Compound  Symmetry  Functional  Mean density of states in a window of roughly ±0.2 eV centred on E_F [states/eV per atom]  Near-E_F spin polarization [%]  Voigt–Reuss–Hill shear modulus [GPa]  Young's modulus E in the Hill approximation [GPa]  Maximum site-projected spin moment [μB]  Voigt-Reuss-Hill Poisson ratio ν_VRH
EuScZn4  Pmmm  DFT-r2SCAN  0.776  38.73  33.83  85.38  6.843  0.262